Simulation summary

Calculations on Ga replacing In (GaIn) (11-fold site) in Y2In3 in Fdd2 (sublattice concentration 1/18) with PET-OMat-S (machine-learned potential) yield an energy of substitution of -0.14 eV.
With LDA, we obtain for a Ti3Nb2C4(001) slab in C2/m (slab thickness = 19.6 Å) a work function φ of 3.19 eV.
With PBEsol, we obtain for In2AlPSb2 in I-4m2 (remark: doubtful: the gap is so narrow that the bands may be inverted) a mh* (harmonic average over directions) of 0.059 mₑ.
Calculations on a neutral missing Sr atom (VSr) in Sr2CoReO6 in I4/m (simulation box of 30 atoms) with HSE06 (remark: doubtful) yield a calculated widest gap in the density of states around EF of 0.777 eV, a total spin moment per cell of 8 μB and a maximum site-projected spin moment of 2.718 μB.
With PET-MAD-S 1.6+D3(BJ) (machine-learned potential), we obtain for Bi2Sb4Se3Te6 in Cm an incompressibility of 31 GPa.
With AM05, we obtain for a MgPb3S2Se2(10-10) slab in R-3m (slab thickness = 4.7 Å) an E_vac − E_CBM of 3.03 eV.
With HSE06, we obtain for AgCuF3 in Pnma a maximum site-projected spin moment of 0.871 μB.
With r2SCAN, we obtain for Pd replacing Ta (PdTa) (site 1 of 3) in 4H(a)-TaSe2 (sublattice concentration 1/16) (remark: doubtful: the cells may differ in a second way, such as a distortion that only some of them made, so their differences needn't come from the stated change) a mean density of states in a window of roughly ±0.4 eV centred on EF of 0.494 states/eV per atom.